First-principles data

Compound	Space group	System	Functional	Remark	Result
W5Cr3N8	P3m1	substitutional C impurity at the N site (site 1 of 8), 12.5% C-doped	PBEsol+DMFT	-	largest screened d-shell local moment in the paramagnetic phase 1.946 μB; maximum short-time (τ = 0) d-shell moment 2.512 μB
Mn2As	F-43m	(110) surface, 5.8 Å film	PBEsol+DMFT	-	largest screened d-shell local moment in the paramagnetic phase 3.254 μB; maximum short-time (τ = 0) d-shell moment 3.476 μB
Rh4Co (110) surface	I4/m	4.2 Å thick film	PBEsol+DMFT	-	largest screened d-shell local moment in the paramagnetic phase 1.465 μB; maximum short-time (τ = 0) d-shell moment 1.899 μB; quasiparticle mass renormalisation 2.210
SrCoGe2 (11-20) surface	R-3m	6.0 Å thick film	PBEsol+DMFT	-	largest screened d-shell local moment in the paramagnetic phase 0.663 μB; maximum short-time (τ = 0) d-shell moment 1.459 μB; quasiparticle mass renormalisation 1.745
Pd2PtAl	P4/mmm	-	PBEsol+DMFT	-	largest screened d-shell local moment in the paramagnetic phase 0.046 μB; maximum short-time (τ = 0) d-shell moment 0.734 μB; quasiparticle mass renormalisation 1.044
NbV3Te8	R-3m	-	PBEsol+DMFT	-	largest screened d-shell local moment in the paramagnetic phase 1.164 μB; maximum short-time (τ = 0) d-shell moment 2.193 μB; quasiparticle mass renormalisation 2.038
CoPt2	I4/mmm	Pd substituting for Pt, 1 in 18	PBEsol+DMFT	-	largest screened d-shell local moment in the paramagnetic phase 1.557 μB; maximum short-time (τ = 0) d-shell moment 1.914 μB
V3GaO8	Cm	-	PBEsol+DMFT	-	largest screened d-shell local moment in the paramagnetic phase 1.024 μB; maximum short-time (τ = 0) d-shell moment 1.694 μB
WPd3	I4/mmm	-	PBEsol+DMFT	-	largest screened d-shell local moment in the paramagnetic phase 0.012 μB; maximum short-time (τ = 0) d-shell moment 0.792 μB
MoCo5 (10-10) surface	P-62m	7.5 Å thick film	PBEsol+DMFT	-	largest screened d-shell local moment in the paramagnetic phase 1.110 μB; maximum short-time (τ = 0) d-shell moment 1.800 μB; quasiparticle mass renormalisation 2.531
CrMn2SbO6	P21/c	-	PBEsol+DMFT	not the ground state	largest screened d-shell local moment in the paramagnetic phase 4.858 μB; maximum short-time (τ = 0) d-shell moment 4.872 μB
tau-Co20Al3B6	-	substitutional S impurity at the B site, 1/6 substitution	PBEsol+DMFT	-	largest screened d-shell local moment in the paramagnetic phase 0.629 μB; maximum short-time (τ = 0) d-shell moment 1.533 μB
Co4Pd2Ni	R3m	substitutional Ir impurity at the Co site (next to 9 Co and 3 Ni), 25% Ir-doped	PBEsol+DMFT	-	largest screened d-shell local moment in the paramagnetic phase 1.621 μB; maximum short-time (τ = 0) d-shell moment 1.890 μB
CdCo2F6	P-31m	(10-10) surface, 13.4 Å film	PBEsol+DMFT	-	largest screened d-shell local moment in the paramagnetic phase 2.945 μB; maximum short-time (τ = 0) d-shell moment 2.957 μB
PdNi4Cu4	I4/mmm	(001) surface, 5.3 Å film	PBEsol+DMFT	-	largest screened d-shell local moment in the paramagnetic phase 0.767 μB; maximum short-time (τ = 0) d-shell moment 1.028 μB; quasiparticle mass renormalisation 6.205
Mo3VTe8	P-6m2	neutral vacancy on the Te sublattice (site 3 of 4), cell size N_atoms = 36	PBEsol+DMFT	-	largest screened d-shell local moment in the paramagnetic phase 0.739 μB; maximum short-time (τ = 0) d-shell moment 1.974 μB